Computed values

r2SCAN run on MgAg3Zn [C2/c] finished: nearest neighbours (Ag–Zn) = 2.77 Å, nearest neighbours (Mg–Ag) = 2.80 Å
r2SCAN+rVV10 run on Cs2CuPuI6 [C2/m] finished: nearest neighbours (Cu–I) = 2.52 Å, nearest neighbours (Pu–I) = 3.07 Å, nearest neighbours (Cs–I) = 3.91 Å
r2SCAN run on Ir₁₂Ba₇B₁₂ [No. 166] finished: nearest neighbours (B–B) = 1.83 Å, nearest neighbours (Ir–B) = 2.12 Å, nearest neighbours (Ba–Ir) = 3.11 Å, nearest neighbours (Ba–B) = 3.14 Å
r2SCAN run on Rb2HfMoN4 [I-4] finished: nearest neighbours (Mo–N) = 1.85 Å, nearest neighbours (Hf–N) = 2.03 Å, nearest neighbours (Rb–N) = 3.04 Å
r2SCAN run on Y3PdZn8 [R3m] finished: nearest neighbours (Zn–Zn) = 2.61 Å, nearest neighbours (Y–Pd) = 2.93 Å, nearest neighbours (Y–Zn) = 3.01 Å
r2SCAN run on Pu₄CdO₁₂ [No. 12] finished: nearest neighbours (Pu–O) = 1.84 Å, nearest neighbours (Cd–O) = 2.21 Å
r2SCAN run on AmLiSiO₄ [No. 14] finished: nearest neighbours (Si–O) = 1.63 Å, nearest neighbours (Li–O) = 1.94 Å, nearest neighbours (Am–O) = 2.36 Å
r2SCAN run on Zn₂Au₆Ag [No. 12] finished: nearest neighbours (Au–Zn) = 2.70 Å, nearest neighbours (Ag–Au) = 2.80 Å